DFT results

ThSc4Mg3 [P4/mmm, No. 123] by r2SCAN → formation energy -0.03 eV per atom
Ca2ZrTiSi2O10 [P-1, No. 2] by r2SCAN → average QTAIM atomic volume of Ca 12.1 Å³, average QTAIM atomic volume of Zr 9.8 Å³, average QTAIM atomic volume of Ti 6.8 Å³, average QTAIM atomic volume of Si 2.8 Å³, average QTAIM atomic volume of O 14.7 Å³
Li2AgF4 [C2/c, No. 15] by HSE06 → calculated smallest direct gap 3.15 eV
FeIr2 [I41/amd, No. 141] by r2SCAN → net magnetic moment μ 0.00 μB per atom
BaAl2Ge2 [I4/mmm] by r2SCAN → electron occupation of the 4p subshell per germanium atom 3.5, normalized first moment of the occupied Ge 4p projected density of states about E_F -2.60 eV
Tb12Os5C15 [P-62m, No. 189] by r2SCAN → total magnetic moment without the 4f contribution 1.36 μB per formula unit, magnetisation excluding the 4f contribution 0.031 T, P(E_F) in % without 4f magnetic moments 7
AgIn(HPO4)2 [P21/c] by HSE06 → calculated E_g 4.44 eV
Ag2HgSnSeS3 [Cm, No. 8] by r2SCAN+rVV10 shifted to the HSE06 gap → calculated blueshift of the absorption onset from the bandgap 0.04 eV, absorption threshold for vertical transitions at α = 10 μm⁻¹ 2.13 eV, direct-transition absorption coefficient α(589 nm) 9.6 per μm, theoretical maximum power conversion efficiency of a 0.5 μm thick solar cell from direct absorption 25.2 %
FrMnHP3O10 [C2, No. 5] by r2SCAN+U → unsigned on-site spin magnetic moment (Mn, w/ SOC) 3.36 μB
LaAuSb [P63/mmc, No. 194] by r2SCAN+rVV10 → average QTAIM atomic volume of La 22.7 Å³, average QTAIM atomic volume of Au 25.7 Å³, average QTAIM atomic volume of Sb 31.5 Å³
La3Au3Bi4 [I-43d, No. 220] by r2SCAN+rVV10 → K_0 74 GPa
Ba6Sb3O2 [I4/mmm, No. 139] by r2SCAN+rVV10 → V/N 35.3 A^3/atom